Formula	Symmetry	System	Theory	Remark	Result
CsRb2Au3Sb2	R-3m	-	r2SCAN meta-GGA	-	hole effective mass mh* harmonically averaged over directions 0.469 mₑ; VRH shear modulus G 8.68 GPa; E_VRH 22.58 GPa; elastic stiffness c11 27.48 GPa; elastic stiffness c12 10.55 GPa; elastic stiffness c13 14.64 GPa
G-phase MnAl12	-	Pb_Mn defect, 1-in-4 replacement	r²SCAN+rVV10	-	average DOS within approximately ±0.4 eV of the Fermi level 0.353 states/eV per atom
YPt2Cu	I4/mmm	(100) surface, 6.1 Å film	HSE06 hybrid DFT	doubtful: it includes the strain energy of another functional's geometry	E_surf 1.5 J m⁻²
Cd2SeTe	P4/nmm	(100) surface, 6.3 Å film	r2SCAN meta-GGA	-	average DOS within approximately ±0.2 eV of the Fermi level 0.293 states/eV per atom
Hf1 Mg2 O10 Ti3	Cm	vanadium substituting for Ti (site 3 of 3), V doping level: 11.1%	OFR2	-	total magnetic moment per cell 1 μB; maximum spin magnetic moment on a single atom 0.927 μB
LaZrSbO6	P312	(11-20) surface, 8.1 Å film	HSE12s	-	electron affinity 3.4 eV
Y4RhNi	C2/c	(110) surface, 12.4 Å film	r²SCAN+rVV10	-	E_surf 1.2 J m⁻²
pyrite-type lead dioxide	-	Sc_Pb defect, 1-in-8 replacement	vdW-DF-cx	-	calculated occupied-unoccupied gap 0.000 eV